DFT results

monoclinic Rb2TbYS4 [P2/m, #10]
functional: r²SCAN+rVV10 shifted to the HSE06 gap
long-wavelength refractive index: 2.15
ion-clamped dielectric constant: 4.61
real part of the complex refractive index at 589 nm: 2.25
zero-frequency electronic birefringence Δn(0): 0.084
birefringence at 589 nm: 0.106
Abbe coefficient: 15

beta-NaFeO2-type LiInS<sub>2</sub>
functional: r²SCAN shifted to the HSE06 gap
long-wavelength refractive index: 2.16
ion-clamped dielectric constant: 4.65
real part of the complex refractive index at 589 nm: 2.26
zero-frequency electronic birefringence Δn(0): 0.013
birefringence at 589 nm: 0.017
Abbe coefficient: 16
observed: refractive index = 2.2265 (single crystal, at 650 nm, middle principal value, as-grown)

Rb<sub>2</sub>PbRhCl<sub>8</sub> [P-1, no. 2]
functional: r²SCAN+rVV10 shifted to the HSE06 gap
long-wavelength refractive index: 2.28
ion-clamped dielectric constant: 5.20
real part of the complex refractive index at 589 nm: 1.80
zero-frequency electronic birefringence Δn(0): 0.556
birefringence at 589 nm: 0.887
direct optical absorption onset E<sub>onset</sub> at 1 μm⁻¹: 0.87 eV

RbSrSiO3(OH) [P21]
functional: r²SCAN shifted to the HSE06 gap
long-wavelength refractive index: 1.62
ion-clamped dielectric constant: 2.63
real part of the complex refractive index at 589 nm: 1.64
zero-frequency electronic birefringence Δn(0): 0.009
birefringence at 589 nm: 0.009
Abbe coefficient: 65

Cs2NaLi2I5 [C2/m]
functional: r²SCAN+rVV10 shifted to the HSE06 gap
long-wavelength refractive index: 1.81
ion-clamped dielectric constant: 3.28
real part of the complex refractive index at 589 nm: 1.86
zero-frequency electronic birefringence Δn(0): 0.007
birefringence at 589 nm: 0.008
Abbe coefficient: 27

BaHgNiF<sub>6</sub> [P-31c, no. 163]
functional: r²SCAN+U shifted to the HSE06 gap
long-wavelength refractive index: 1.55
ion-clamped dielectric constant: 2.40
real part of the complex refractive index at 589 nm: 1.57
zero-frequency electronic birefringence Δn(0): 0.029
birefringence at 589 nm: 0.033
Abbe coefficient: 48

Cr<sub>2</sub>O<sub>5</sub> [P-1, no. 2]
functional: r²SCAN+U+rVV10 shifted to the HSE06 gap
long-wavelength refractive index: 2.31
ion-clamped dielectric constant: 5.34
real part of the complex refractive index at 589 nm: 2.53
zero-frequency electronic birefringence Δn(0): 0.232
birefringence at 589 nm: 0.281
direct optical absorption onset E<sub>onset</sub> at 1 μm⁻¹: 2.40 eV

K3HF2 [Immm]
functional: r²SCAN shifted to the HSE06 gap
long-wavelength refractive index: 1.46
ion-clamped dielectric constant: 2.14
real part of the complex refractive index at 589 nm: 1.48
zero-frequency electronic birefringence Δn(0): 0.001
birefringence at 589 nm: 0.001
Abbe coefficient: 40